Simulation summary

pyrite-type GeN<sub>2</sub> (Pa-3), -2% uniaxial strain along [111] by DFT-r2SCAN → electron effective mass 0.52 m₀
rock-salt strontium oxide (Fm-3m) by rev-vdW-DF2 → electron effective mass 0.51 m₀ [lab value: electron mass = 0.77 m_e (polaron, Hall mobility)]
B3AlN2As2 (Pm) by LAK → electron effective mass 0.27 m₀
rhombohedral O<sub>6</sub>ScY<sub>3</sub> (R-3), +0.75% biaxial strain in the (10-10) plane by DFT-r2SCAN → electron effective mass 0.58 m₀
monoclinic Al<sub>5</sub>As<sub>2</sub>GaP<sub>4</sub> (Cm), +1% biaxial strain in the (001) plane by DFT (LDA) → electron effective mass 0.24 m₀
tetragonal Mg<sub>4</sub>SSe<sub>2</sub>Te (I-42m) by r2SCAN-L → electron effective mass 0.24 m₀
rhombohedral La<sub>4</sub>O<sub>12</sub>Ti<sub>3</sub> (R-3), +0.8% biaxial strain in the (0001) plane by DFT-r2SCAN (remark: doubtful) → electron effective mass 2.01 m₀
Hf4ZrS10 (C2/m), +3% shear strain between [010] and [001] by rev-vdW-DF2 (remark: doubtful) → electron effective mass 0.54 m₀
rhombohedral LaNaO<sub>6</sub>Zr<sub>2</sub> (R3) by DFT-PBEsol → electron effective mass 1.96 m₀
BeTe (F-43m), +1.6% biaxial strain in the (111) plane by DFT (LDA) → electron effective mass 0.36 m₀
alpha-H<sub>2</sub>O<sub>4</sub>U, +3% biaxial strain in the (100) plane, other dimensions held by DFT-r2SCAN → electron effective mass 4.85 m₀
triclinic C<sub>6</sub>H<sub>4</sub>F<sub>8</sub>N<sub>2</sub>O<sub>6</sub> (P-1) by vdW-DF3-opt2 (remark: doubtful) → electron effective mass 8.79 m₀